{"compound": "CsKNaH2F", "space_group": "I4mm", "method": "DFT (LDA)", "remark": "doubtful: the cell and its end members may not have kept one structure", "energy of mixing from CsNa2H2F and CsK2H2F in the Immm structure [meV/atom]": 13.54}